{"compound": "OH-terminated α-cristobalite SiO2(101) with 4.9 single Si-OH groups per nm²", "system": "band of the Hf-O stretch of OH bonded to Hf (the highest in wavenumber of 3 such; one mode per cell) at the reacting site after the step O-Hf(C5H5)(OH)2* + H2O → O-Hf(OH)3* + CpH (earlier: HfCp(NMe2)3 binds at O-H and loses NMe2 as HNMe2, then H2O replaces the grafted group's NMe2 with OH, releasing HNMe2 (twice)), supercell cross-section 1.6 nm²", "method": "GGA-PBEsol", "remark": "such values missed their lab check in r2SCAN+rVV10; the product may have lower forms; less sure, as it couples to atoms that were held", "wave number (harmonic) [cm^-1]": 699}